Calculated properties

DFT (r2SCAN) predicts that the P21/c monoclinic phase of Hf0.5Zr0.5O2 with Sr dopants at 6.25% of cation sites and charge-neutralizing O vacancies at 3.12% of sites (zero pressure, one Hf15Zr15Sr2O62 SQS) (remark: not checked against measurements) has an energy relative to the polar Pca21 phase of -29.2 meV per formula unit. optB88-vdW//rev-vdW-DF2 gives SiH3 adsorbed on Ru(10-11) (remark: the same calculation in rev-vdW-DF2 missed its lab check; some starts fell apart, so it may be short-lived) a formation energy (against SiH4(g) and H2(g)) of -2.40 eV. hybrid DFT (HSE06) predicts that Y2Ir3Si5 (space group Ibam) (r2SCAN-relaxed structure, c < a < b) has a ballistic conductance per area (across the (001) plane) of 0.290 ×10¹⁵ S/m², a ballistic conductance per area (across the (100) plane) of 0.220 ×10¹⁵ S/m², a ballistic conductance per area (across the (010) plane) of 0.247 ×10¹⁵ S/m², a ballistic conductance per area (across the (110) plane) of 0.243 ×10¹⁵ S/m², a ballistic conductance per area (across the (101) plane) of 0.279 ×10¹⁵ S/m² and a ballistic conductance per area (across the (011) plane) of 0.283 ×10¹⁵ S/m². HSE06 on r²SCAN geometries predicts that an O atom (bonded to 2 In and 1 Ga; 2.39 Å from the defect) at an O vacancy (charge 0; the missing O was bonded to 3 In and 1 Ga; nearest metals In at 1.5 Å, In at 2.1 Å, In at 2.4 Å, Ga at 2.8 Å and In at 3.7 Å) in amorphous InGaZnO4 (cooled at 270 K/ps) (remark: such values missed their lab check; a learned potential made the glass) has a quadrupole coupling C_Q of ¹⁷O of 4.06 MHz. DFT-PBEsol predicts that Co_2 cluster on Si(100)-(2×1) with F on both dimer atoms, one apiece (best structure found, including reacted configurations) (remark: the same calculation in r2SCAN+rVV10 missed its lab check; an atom lies within the surface; it reacts with the surface, and a lower structure may well be missing) has a binding energy per atom against isolated adatoms (positive if bound) of -0.04 eV, an energy per atom relative to the bulk metal of 0.60 eV and a binding energy per atom against free atoms (positive if bound) of 5.22 eV. LAK on r²SCAN geometries gives a Zn atom (bonded to 4 O; to 5 O without the defect; 2.03 Å from the defect) at an O vacancy (charge +2; the missing O was bonded to 1 In, 1 Ga and 2 Zn; nearest metals Zn at 2.0 Å, Ga at 2.1 Å, In at 2.3 Å, Zn at 2.8 Å and Zn at 3.0 Å) in amorphous indium gallium zinc oxide with an atomic ratio of In:Ga:Zn = 5:1:6 (remark: such values missed their lab check; a learned potential made the glass) a quadrupole coupling C_Q of ⁶⁷Zn of 18.3 MHz. ωB97M-V//ωB97X-D3(BJ) gives the entrance-channel complex of Si(CH3)3(OCH3)(g) + Si(OH)(CH3)(OSiH3)2(g) → Si(CH3)(OSiH3)2(OSi(CH3)3)(g) + CH3OH(g) (singlet; second reactant: a molecular model of a silanol beside a methyl; surface modeled: a low-k organosilicate) (remark: not checked against measurements) an enthalpy at 298 K relative to the separated reactants of -40.1 kJ/mol. harmonic transition-state theory on RPBE//rev-vdW-DF2 predicts that *Hf(NH2)Cl2 → *Hf(NH2)Cl + *Cl on the Hf/N-terminated HfN(100) facet has a log10 of the forward rate constant in s⁻¹ (200 °C) of 9.4, a log10 of the forward rate constant in s⁻¹ (300 °C) of 9.9 and a log10 of the forward rate constant in s⁻¹ (400 °C) of 10.3. r²SCAN+rVV10 predicts that the Si2Cl6 adsorption complex on fully NH-terminated TiN(111), the NH sitting in the following N layer positions (adsorbed without dissociation, 1.08/nm²) (remark: not checked against measurements; an idealized termination) has an adsorption energy (negative if bound) of -0.53 eV. DFT-PBEsol predicts that O_i in a stack of amorphous HfO2 between W(110) electrodes at 6.2 excess O per square nanometre (interface 1, 1.3 Å from the electrode's surface plane, 8.8×10¹³ /cm²) (remark: one site in one model; includes a wider rearrangement of the stack; only its sign was checked against measurements) has a shift of the electron barrier (positive if the effective work function rises) of -0.04 eV. binary-encounter-Bethe (BEB) theory on Hartree-Fock orbitals with an ωB97M-V threshold predicts that gaseous ZnMe2(thf) (name: dimethyl(tetrahydrofuran)zinc) (remark: not checked against measurements) has an electron-impact ionization rate coefficient (Maxwellian electrons, kT = 2 eV) of 4.3e-16 m³/s, an electron-impact ionization rate coefficient (Maxwellian electrons, kT = 3 eV) of 3.5e-15 m³/s, an electron-impact ionization rate coefficient (Maxwellian electrons, kT = 5 eV) of 2.3e-14 m³/s and an electron-impact ionization rate coefficient (Maxwellian electrons, kT = 10 eV) of 1.3e-13 m³/s. DD-PBE0 predicts that N on O's site in amorphous In-Ga oxide (In:Ga = 1:2) (at an O site originally bonded to Ga at 1.86 Å, Ga at 1.87 Å, Ga at 2.06 Å) (remark: a learned potential made the glass; not checked against measurements, and a related check on crystals missed; one site in one model) has a transition level below conduction band (+1/-1) of 1.53 eV and a transition level above valence band (+1/-1) of 2.38 eV. transition-state theory on rev-vdW-DF2//r²SCAN+rVV10 gives the reaction Ru(chd)(CO)2* + H2 → Ru(chd)(CO)2(H2) (which leaves the surface) on methylated amorphous SiO2 (a model of SiOCH), with 2.8 Si-CH3 and 1.4 OH per nm², carrying the product of Ru(chd)(CO)3 → Ru(chd)(CO)2* + CO (1.45 nm² cell, gas at 10 Pa) (remark: not checked against measurements; one patch of a glass that a learned potential made; the slab may have a lower form) a Arrhenius activation energy of the reaction from the adsorbed state (250 °C) of 0.32 eV, a log10 of the rate constant of the reaction from the adsorbed state in s⁻¹ (250 °C) of 8.9, a log10 of the reverse rate constant in s⁻¹ (250 °C) of 9.5 and a log10 of the reaction probability per collision (250 °C) of -3.3. one-shot HSE06 on r²SCAN+rVV10 orbitals and geometries predicts that a freestanding (111)-oriented HfO2 thin film 5 cation layers thick, cut from the ferroelectric orthorhombic Pca2_1 phase (polar axis: c, adsorbed NH3: 1 per face, cell area: 45 Å²) (remark: not checked against measurements; sensitive to the arrangement of H; the k-mesh can miss a band edge) has an electron affinity (from the bulk band edge, polarization's positive face) of -0.39 eV and an electron affinity (from the bulk band edge, polarization's negative face) of 1.58 eV. TASK gives V_O + H near the interface of a-Al2O3 on a-InGaZnO4 (z = 0.6 Å into amorphous Al2O3, with z = 0 at interface 1) (remark: one site in one model; the passivant doesn't stay bonded at the defect; its depth differs with its charge; the same calculation in HSE06 missed its lab check) a transition level above valence band of amorphous InGaZnO4 (+3/+1) of 2.44 eV. transition-state theory on r²SCAN-D4//PBE0-D3(BJ) gives the gas-phase reaction Hf(NEt2)4 + H2S → Hf(NEt2)3(SH) + HNEt2 (remark: not checked against measurements; the barrier from the reactants' complex may be much higher) a log10 of the rate per molecule in s⁻¹ under 100 Pa of the co-reactant (200 °C) of 2.0, a log10 of the rate per molecule in s⁻¹ under 100 Pa of the co-reactant (300 °C) of 1.9 and a log10 of the rate per molecule in s⁻¹ under 100 Pa of the co-reactant (400 °C) of 1.8. PBE0-D3(BJ)//ωB97X-D3(BJ) predicts that the gas-phase dissociative ionization e⁻ + SnMe2I2 → SnMeI2⁺ + CH3 + 2 e⁻ (remark: not checked against measurements) has a thermochemical threshold energy at 0 K of 9.94 eV. r²SCAN + spin-orbit coupling gives hexagonal barium titanium selenide (r²SCAN geometry) (remark: without dispersion, so weakly bound layers or chains may lie too far apart) a product ρλ of resistivity and mean free path (constant mean free path, along a) of 169 ×10⁻¹⁶ Ω m², a product ρλ of resistivity and mean free path (constant mean free path, along c) of 63.0 ×10⁻¹⁶ Ω m² and a product ρλ of resistivity and mean free path (constant mean free path, from the conductivity's mean over directions) of 108 ×10⁻¹⁶ Ω m². r²SCAN with a full core hole predicts that an O atom (neighbours Zn at 1.97 Å (which has 5 O), In at 2.10 Å (6 O), Ga at 2.14 Å (5 O), In at 2.23 Å (6 O)) in amorphous indium gallium zinc oxide with an atomic ratio of In:Ga:Zn = 4:2:3 (undefected host, quenched structure no. 2, broadening width 1 eV, energies corrected to reproduce the experimental peak in ZnO) (remark: such values missed their lab check; a learned potential made the glass) has an onset of the O K-edge absorption (where the cross-section reaches 0.25 Mb) of 531.80 eV, a centroid of the O K-edge absorption (over 528 to 548 eV) of 538.36 eV, a peak energy of the O K-edge absorption (1st of 2 peaks) of 534.9 eV and a peak energy of the O K-edge absorption (2nd of 2 peaks) of 538.8 eV. PBE0-D3(BJ)//ωB97X-D3(BJ) gives the gas-phase ion-pair process e⁻ + GeO(OH) → GeO⁺ + OH⁻ + e⁻ (remark: not checked against measurements) a thermochemical threshold energy at 0 K of 10.86 eV. r²SCAN+rVV10 gives polar orthorhombic (Pca21) ZrO2 with Ce on 9.38% of the cation sites (stress-free, one quasi-random Zr29Ce3O64 cell, single domain, axis 1 the long one and 3 along the polarization as counted from fluorite) a clamped-ion piezoelectric constant e33 of 0.65 C/m², an internal-strain part of the piezoelectric constant e33 of -2.49 C/m² and a clamped-ion elastic constant C33 of 415 GPa. r²SCAN with semicore states predicts that an O atom (bonded to 1 Ga and 2 Zn at 1.80 to 1.94 Å) (the higher in coupling of 2 such) in amorphous Ga-Zn-O with Ga:Zn = 1:2 (defect-free, melt-quenched sample 2) (remark: such values missed their lab check; a learned potential made the glass) has a quadrupole coupling C_Q of ¹⁷O of 5.29 MHz. DFT (r2SCAN) gives Nb2B3 (space group Cmcm) (axis convention c < a < b) a lattice constant a of 3.308 Å, a lattice constant b of 19.491 Å and a lattice constant c of 3.128 Å. dielectric-dependent range-separated hybrid r²SCAN gives oxygen substituting for sulfur in a free-standing 2H Janus MoSSe single layer (remark: a charge is only barely stable) a most stable charge with Fermi level in mid gap of 0.00 e, a highest stable charge of 1 e and a lowest stable charge of 0.00 e.